r2SCAN (VASP) predicts that Pt on Ag's site at the coherent twin boundary on (111) in Ag (Fm-3m) (remark: not checked against measurements) has a segregation energy at the site closest to the fault plane (negative = bound) of 0.017 eV and a minimum segregation energy among sites near the fault, negative if attractive of 0.010 eV. rev-vdW-DF2 predicts that one N atom filling a single Sc vacancy in the top atomic layer of the Sc-terminated (010) facet of ScSi (unit-cell axes c < a < b, N not retained on the lattice site) (remark: this method missed its lab check on pure metals; metastable, as the impurity lies lower away from the site; reference state: run without spin, though it may be magnetic; reference state: metastable, as the impurity lies lower away from the site) has a solute segregation energy (zero at the corresponding site 4.8 Å deep, negative where this site is more stable) of -1.42 eV.